Task: estimate the r2SCAN+rVV10 result for monoclinic HfPoSe₄ (#10).
Answer: monolayer EA 4.47 eV, monolayer thickness excluding van der Waals radii 3.25 Å, layer strain upon isolation from the bulk 0.0 %, center-to-center distance between adjacent layers in the bulk 6.20 Å and shortest interlayer contact 3.69 Å

Task: estimate the r2SCAN+rVV10 result for rhombohedral PbSb₂Po₄ (#166).
Answer: monolayer EA 4.29 eV, monolayer thickness excluding van der Waals radii 11.54 Å, layer strain upon isolation from the bulk -1.0 %, center-to-center distance between adjacent layers in the bulk 14.09 Å and shortest interlayer contact 3.70 Å

Task: estimate the r2SCAN+rVV10 result for monoclinic Mn₂TiS₆ (#12).
Answer: monolayer EA 5.54 eV, monolayer thickness excluding van der Waals radii 2.81 Å, layer strain upon isolation from the bulk 0.0 %, center-to-center distance between adjacent layers in the bulk 5.84 Å and shortest interlayer contact 3.59 Å

Task: estimate the r2SCAN+rVV10 result for monoclinic InICl₂ (#12).
Answer: monolayer EA 4.07 eV, monolayer thickness excluding van der Waals radii 3.47 Å, center-to-center distance between adjacent layers in the bulk 6.29 Å and shortest interlayer contact 3.78 Å

Q: What does r2SCAN+rVV10 give for rhombohedral EuGa₂I₆ (#146)?
A: The monolayer EA is 3.44 eV, the net moment μ_net of the free-standing layer is 7 μB per formula unit, the monolayer thickness excluding van der Waals radii is 4.26 Å, the layer strain upon isolation from the bulk is 0.3 %, the center-to-center distance between adjacent layers in the bulk is 7.72 Å and the shortest interlayer contact is 4.27 Å.

Task: estimate the r2SCAN+rVV10 result for rhombohedral Ge₄As₂Te₇ (#166).
Answer: monolayer EA 4.25 eV, monolayer thickness excluding van der Waals radii 20.63 Å, layer strain upon isolation from the bulk -0.2 %, center-to-center distance between adjacent layers in the bulk 23.69 Å and shortest interlayer contact 3.90 Å

Task: estimate the r2SCAN+rVV10 result for Co2PdTa4S12 (C2/m).
Answer: monolayer EA 5.82 eV, monolayer thickness excluding van der Waals radii 5.04 Å, center-to-center distance between adjacent layers in the bulk 6.25 Å and shortest interlayer contact 3.32 Å

Task: estimate the r2SCAN+rVV10 result for rhombohedral BiCO₃ (#166).
Answer: monolayer EA 2.77 eV, monolayer thickness excluding van der Waals radii 3.08 Å, layer strain upon isolation from the bulk -0.4 %, center-to-center distance between adjacent layers in the bulk 6.02 Å and shortest interlayer contact 3.06 Å

Task: estimate the r2SCAN+rVV10 result for tetragonal Cu₂WTe₄ (#121).
Answer: monolayer EA 3.97 eV, monolayer thickness excluding van der Waals radii 3.12 Å, layer strain upon isolation from the bulk 0.3 %, center-to-center distance between adjacent layers in the bulk 5.93 Å and shortest interlayer contact 4.00 Å

Q: What does r2SCAN+rVV10 give for orthorhombic AuAsSe (#29)?
A: The monolayer EA is 3.89 eV, the monolayer thickness excluding van der Waals radii is 1.72 Å, the center-to-center distance between adjacent layers in the bulk is 4.04 Å and the shortest interlayer contact is 3.33 Å.

Task: estimate the r2SCAN+rVV10 result for rhombohedral Ca₃SnBr₈ (#166).
Answer: monolayer EA 3.09 eV, monolayer thickness excluding van der Waals radii 3.18 Å, layer strain upon isolation from the bulk -0.4 %, center-to-center distance between adjacent layers in the bulk 6.22 Å and shortest interlayer contact 3.90 Å

Q: What does r2SCAN+rVV10 give for orthorhombic GeSbTe (#52)?
A: The monolayer EA is 3.76 eV, the monolayer thickness excluding van der Waals radii is 3.65 Å, the center-to-center distance between adjacent layers in the bulk is 6.31 Å and the shortest interlayer contact is 3.83 Å.